1. AlRh₂Ca₂ (space group No. 71): r²SCAN modulus of rigidity 33.9 GPa, Young modulus 89.1 GPa, Poisson ratio (ν) 0.32, ρ 5.09 g/cm³, bulk modulus B 78.8 GPa, A^U 0.54